Computed values

Rb2TlBr3 (space group Immm) by PBEsol → ΔEf -1.54 eV/atom
titanium trisulfide (space group P2_1/m, no. 11), Ca_Ti defect, 1 in 8 by HSE06 → calculated largest Eg near the Fermi energy 0.663 eV, calculated energy gap between occupied and unoccupied states 0.663 eV; vs experimental value: undoped TiS3 (P21/m): band gap = 1.3 eV
thallium periodate (space group I4_1/a, no. 88) by HSE06 → calculated direct gap Eg,dir 3.915 eV
In4SSe2Te3 (space group Cm), Sb substituting for Te (site 1 of 3), 1 in 9 by SOGGA (remark: doubtful: it includes the strain energy of another functional's geometry) → ΔE_sub 0.64 eV
Ba4GeP (space group P4/mmm), neutral Ba vacancy, 24-atom cell, from the pure elements by r²SCAN+SOC (remark: doubtful: it includes the strain energy of another functional's geometry) → formation energy 1.08 eV
Cu2CdO4 (space group I4_1/a, no. 88), In_Cd defect, 1 in 4 by PBEsol → ΔE_sub -1.63 eV
NbW7 (space group R-3m, no. 166), neutral Nb_W defect (site 2 of 3), 32-atom cell, Nb-rich by r²SCAN+D3(BJ)+SOC (remark: doubtful: it includes the strain energy of another functional's geometry) → formation energy -0.25 eV
In4Ga3AlP8 (space group Pm, no. 6), neutral V_In defect (site 1 of 4), 32-atom cell by HSE06 (remark: doubtful: the moment doesn't fit the electron count, so bands are partly filled on this k-mesh) → calculated largest Eg near the Fermi energy 0.935 eV, calculated energy gap between occupied and unoccupied states 0.000 eV, net μ_spin per cell 1.5 Bohr magnetons, maximum spin magnetic moment on a single atom 0.484 Bohr magnetons
Ca2Mg3Y (space group P4/mmm, no. 123), (110) slab, 5.4 Å film by PET-OMat-S (machine-learned potential) → E_surf 0.61 J m-2
PtPd5GeSi2 (space group Amm2, no. 38) by HSE06 → D(E) averaged from about 0.2 eV below to about 0.2 eV above EF 0.163 states/eV per atom
Ag3CuIn3 (space group P6_3/mmc, no. 194), (0001) slab, 11.2 Å film by rev-vdW-DF2 (remark: doubtful: it includes the strain energy of another functional's geometry) → E_surf 0.81 J m-2
Cu2CdSiS4 (space group Pmn2_1, no. 31), Rh_Cd defect, 1 in 4 by PBEsol+SOC → net μ_spin per cell 1 Bohr magnetons, maximum spin magnetic moment on a single atom 0.564 Bohr magnetons, maximum absolute local orbital moment 0.135 Bohr magnetons
CdMgZn4O6 (space group Cm, no. 8) by r2SCAN → ΔEf -1.77 eV/atom
K2HgSeTe (space group P21/m), (100) surface, 15.9 Å film by PBEsol → ionization potential (IP) 3.85 eV
copper indium telluride (space group I-42d, no. 122), Sc_Cu defect, 1 in 8 by r2SCAN (remark: doubtful) → ΔE_sub -0.66 eV
CsRbNa2Se2 (space group P4mm, no. 99) by r2SCAN → lattice parameter a 4.935 Å, cell parameter along the c axis 8.008 Å
Na4TlI5 (space group Immm, no. 71), (010) slab, 9.9 Å film by PBEsol+D3 → electron affinity 2.26 eV
YZr5Zn6 (space group Immm, no. 71), (001) slab, 21.2 Å film by r2SCAN → calculated Eg 0.00 eV
Zn3S2Se (space group P3m1, no. 156), (11-20) slab, 3.9 Å film by r2SCAN → mean NN distance 2.270 Å, vertical distance between the film's topmost and bottommost nuclei 2.525 Å, shortest interatomic distance 2.244 Å
InSn2 (space group I4/mmm) by PBEsol → volume 26.2 Å^3/atom
Ru4Ga (space group I4/m, no. 87) by HSE06 → D(E) averaged from about 0.4 eV below to about 0.4 eV above EF 0.822 states/eV per atom
Li2FeSiO4 (space group Pmn21), Sb substituting for Fe, 1 in 4 by r2SCAN → ΔE_sub 3.38 eV
Hg2SiTe4 (space group I-42m, no. 121), neutral V_Hg defect, 35-atom cell by r2SCAN → avg. 1NN radial relaxation around the defect (+ outward, − inward) -0.414 Å, maximum host-atom displacement 0.492 Å
Co2Ni (space group I4_1/amd, no. 141), (001) slab, 10.3 Å film by r2SCAN → work function Φ 4.53 eV